First-principles data

HSE06 on r²SCAN+rVV10 geometries predicts that a free-standing (001) film of 2 cation layers cut from tetragonal (P42/nmc) HfO2 (indexed on a 3.6 × 3.6 × 5.2 Å cell, in-plane lattice relaxed, with areas as cut, bare, held to its symmetry) (remark: not checked against measurements; keeps its phase only while its symmetry is held; the k-mesh can miss a band edge) has an energy from the valence band maximum to the vacuum level (average of both surfaces) of 9.54 eV, a mean of the top- and bottom-surface EAs of 2.75 eV and a calculated bandgap (counting any surface states) of 6.79 eV.
HSE06 on r²SCAN+rVV10 geometries gives a vacuum-separated Hf0.5Zr0.5O2 (100) slab containing 6 cation planes and constructed from the non-centrosymmetric orthorhombic structure (space group Pca2_1) (polar c axis, alternating Hf and Zr planes, under +3% biaxial strain, clean surfaces) (remark: not checked against measurements; it may have no barrier to the lower form; only metastable; the k-mesh can miss a band edge) an ionisation energy of the positively polarised face of 8.19 eV, an ionization energy of the negative polar surface of 7.67 eV, a depth of the conduction band minimum below the vacuum level of the positive polar face of 3.58 eV, a P− surface electron affinity of 3.06 eV and a calculated bandgap (counting any surface states) of 4.62 eV.
r²SCAN+rVV10 predicts that a slab model of the monoclinic ZrO2 (011) surface (P21/c, free-standing, 8 cation layers) (each face with 3 O exchanged for NH per 38 Å²) (remark: the same calculation in HSE06 missed its lab check; sensitive to the arrangement of H; the k-mesh can miss a band edge) has an ionization energy from the bulk VBM averaged over both surfaces of 5.66 eV.
HSE06 on r²SCAN+rVV10 geometries gives a free-standing TiO2(100) thin film (rutile, P42/mnm, 6 cation layers) (ε∥ = -2% (biaxial), no surface passivation) (remark: this method missed its lab check; the k-mesh can miss a band edge) an ionization energy from the bulk VBM averaged over both surfaces of 8.66 eV.